We ran PET-MAD-S 1.6+D3(BJ) (machine-learned potential) on Rb2CdZnAs2 (#187) (remark: without LO-TO splitting) and found that its top zone-centre optical mode is 231 cm-1.
When Rb2NaRhF6 (Fm-3m) is calculated with GGA-PBEsol (remark: without LO-TO splitting), the top zone-centre optical mode is 543 cm-1.
We ran r2SCAN meta-GGA on Al2B2AsBi3 (#5) (on the lattice of Ga2B2AsBi3) (remark: without LO-TO splitting) and found that its top zone-centre optical mode is 545 cm-1.
We ran r2SCAN meta-GGA on Ba2H3Br (P-3m1) (+1.5% shear strain between [11-20] and [1-100]) (remark: without LO-TO splitting) and found that its top zone-centre optical mode is 906 cm-1.
When Au2GeSe2Te (Imm2) is calculated with GGA-PBEsol (remark: without LO-TO splitting), the top zone-centre optical mode is 243 cm-1.
When BaVBiO6 (P312) is calculated with r2SCAN+D3(BJ)-ATM (remark: without LO-TO splitting), the top zone-centre optical mode is 675 cm-1.
We ran r2SCAN meta-GGA on GdIr3Pt2 (#191) (remark: without LO-TO splitting) and found that its top zone-centre optical mode is 227 cm-1.
When RhO2F6 (P-1) (at 2 GPa) is calculated with r2SCAN+D3(BJ) (remark: without LO-TO splitting), the top zone-centre optical mode is 1653 cm-1.